* monoclinic Cu4C4N4TeSeS2 (Cm): r2SCAN+SOC electron effective mass 0.53 m_e
* tetragonal Ta5W4Mo (P4/mmm): rev-vdW-DF2 computed band gap 0.00 eV